Computed values

1. RuSeS [P2_13], ruthenium-99 Mössbauer spectra: DFT (r2SCAN) isomer shift against Ru metal (Ru) -0.52 mm/s, quadrupole coupling (Ru) -0.39 mm/s, field gradient Vzz (Ru) -4.98 ×10²¹ V/m², field gradient's asymmetry (Ru) 0.00
2. Sr3RuN3 [P63/m], 99Ru Mössbauer spectrum: DFT (r2SCAN) isomer shift against Ru metal (Ru) 0.42 mm/s, quadrupole coupling (Ru) 0.29 mm/s, field gradient Vzz (Ru) 3.72 ×10²¹ V/m², field gradient's asymmetry (Ru) 0.00
3. ZrRuRhIn [F-43m], 99Ru Mössbauer spectrum: DFT (r2SCAN) isomer shift against Ru metal (Ru) -0.53 mm/s, quadrupole coupling (Ru) 0.00 mm/s
4. Ru2FeGa [P4/mmm], 99Ru Mössbauer spectrum: DFT (r2SCAN) isomer shift against Ru metal (Ru) -0.38 mm/s
5. Co2RuIr [I-4m2], ruthenium-99 Mössbauer spectra: DFT (r2SCAN) isomer shift against Ru metal (Ru) -0.06 mm/s, quadrupole coupling (Ru) -0.03 mm/s, field gradient Vzz (Ru) -0.36 ×10²¹ V/m², field gradient's asymmetry (Ru) 0.00
6. TaRu2Au [P4/mmm], ruthenium-99 Mössbauer spectra: DFT (r2SCAN) isomer shift against Ru metal (Ru) -0.22 mm/s, quadrupole coupling (Ru) 0.29 mm/s, field gradient Vzz (Ru) 3.76 ×10²¹ V/m², field gradient's asymmetry (Ru) 0.16
7. NaCoRuCl6 [C2], 99Ru Mössbauer spectrum: DFT (r2SCAN) isomer shift against Ru metal (Ru) -0.66 mm/s, quadrupole coupling (Ru) -1.62 mm/s, field gradient Vzz (Ru) -20.9 ×10²¹ V/m², field gradient's asymmetry (Ru) 0.03
8. Y8Ni2Ru [C2/m], ruthenium-99 Mössbauer spectra: DFT (r2SCAN) isomer shift against Ru metal (Ru) 0.08 mm/s, quadrupole coupling (Ru) -0.24 mm/s, field gradient Vzz (Ru) -3.04 ×10²¹ V/m², field gradient's asymmetry (Ru) 0.86
9. YHfRu2 [P4/mmm], ruthenium-99 Mössbauer spectra: DFT (r2SCAN) isomer shift against Ru metal (Ru) -0.16 mm/s, quadrupole coupling (Ru) 0.15 mm/s, field gradient Vzz (Ru) 1.93 ×10²¹ V/m², field gradient's asymmetry (Ru) 0.91
10. MgTa3Ru4 [I4/mmm], 99Ru Mössbauer spectrum: DFT (r2SCAN) isomer shift against Ru metal (Ru) -0.10 mm/s, quadrupole coupling (Ru) 0.02 mm/s, field gradient Vzz (Ru) 0.21 ×10²¹ V/m², field gradient's asymmetry (Ru) 0.94
11. FeNiRuGe [F-43m], ruthenium-99 Mössbauer spectra: DFT (r2SCAN) isomer shift against Ru metal (Ru) -0.34 mm/s, quadrupole coupling (Ru) 0.00 mm/s
12. Zr2CoRu [Fm-3m], ruthenium-99 Mössbauer spectra: DFT (r2SCAN) isomer shift against Ru metal (Ru) 0.20 mm/s, quadrupole coupling (Ru) 0.00 mm/s
13. LaFeRuP2 [I-4m2], ruthenium-99 Mössbauer spectra: DFT (r2SCAN) isomer shift against Ru metal (Ru) -0.28 mm/s, quadrupole coupling (Ru) 0.36 mm/s, field gradient Vzz (Ru) 4.61 ×10²¹ V/m², field gradient's asymmetry (Ru) 0.04
14. V4Ru4Pt5 [I4/m], ruthenium-99 Mössbauer spectra: DFT (r2SCAN) isomer shift against Ru metal (Ru) -0.08 mm/s, quadrupole coupling (Ru) 0.17 mm/s, field gradient Vzz (Ru) 2.18 ×10²¹ V/m², field gradient's asymmetry (Ru) 0.72
15. FeRu4Ir4 [I4/mmm], ruthenium-99 Mössbauer spectra: DFT (r2SCAN) isomer shift against Ru metal (Ru) -0.06 mm/s, quadrupole coupling (Ru) 0.15 mm/s, field gradient Vzz (Ru) 1.90 ×10²¹ V/m², field gradient's asymmetry (Ru) 0.11
16. TaRuSi [Pnma], ruthenium-99 Mössbauer spectra: DFT (r2SCAN) isomer shift against Ru metal (Ru) -0.17 mm/s, quadrupole coupling (Ru) 0.12 mm/s, field gradient Vzz (Ru) 1.59 ×10²¹ V/m², field gradient's asymmetry (Ru) 0.28
17. Rb3KRu2O8 [P-3m1], ruthenium-99 Mössbauer spectra: DFT (r2SCAN) isomer shift against Ru metal (Ru) 0.46 mm/s, quadrupole coupling (Ru) 0.06 mm/s, field gradient Vzz (Ru) 0.80 ×10²¹ V/m², field gradient's asymmetry (Ru) 0.01
18. CeRuIn2 [Cmcm], ruthenium-99 Mössbauer spectra: DFT (r2SCAN) isomer shift against Ru metal (Ru) -0.60 mm/s, quadrupole coupling (Ru) 1.55 mm/s, field gradient Vzz (Ru) 20.0 ×10²¹ V/m², field gradient's asymmetry (Ru) 0.14
19. RbRuOsO6 [Imma], 99Ru Mössbauer spectrum: DFT (r2SCAN) isomer shift against Ru metal (Ru) -0.03 mm/s, quadrupole coupling (Ru) -0.33 mm/s, field gradient Vzz (Ru) -4.22 ×10²¹ V/m², field gradient's asymmetry (Ru) 0.22
20. RuIrCuSi [F-43m], ruthenium-99 Mössbauer spectra: DFT (r2SCAN) isomer shift against Ru metal (Ru) -0.53 mm/s, quadrupole coupling (Ru) 0.00 mm/s
21. Hg3RuO2F6 [P-3m1], ruthenium-99 Mössbauer spectra: r²SCAN+rVV10 isomer shift against Ru metal (Ru) -0.34 mm/s, quadrupole coupling (Ru) -1.94 mm/s, field gradient Vzz (Ru) -25.0 ×10²¹ V/m², field gradient's asymmetry (Ru) 0.00
22. Y3Ru2Ag [P4/mmm], ruthenium-99 Mössbauer spectra: DFT (r2SCAN) isomer shift against Ru metal (Ru) -0.11 mm/s, quadrupole coupling (Ru) 0.26 mm/s, field gradient Vzz (Ru) 3.33 ×10²¹ V/m², field gradient's asymmetry (Ru) 0.00
23. CaRu2O6 [Pnma], ruthenium-99 Mössbauer spectra: DFT (r2SCAN) isomer shift against Ru metal (Ru) 0.05 mm/s, quadrupole coupling (Ru) -0.13 mm/s, field gradient Vzz (Ru) -1.73 ×10²¹ V/m², field gradient's asymmetry (Ru) 0.33
24. La5RuPb3 [P63/mcm], 99Ru Mössbauer spectrum: DFT (r2SCAN) isomer shift against Ru metal (Ru) 0.47 mm/s, quadrupole coupling (Ru) -0.04 mm/s, field gradient Vzz (Ru) -0.47 ×10²¹ V/m², field gradient's asymmetry (Ru) 0.00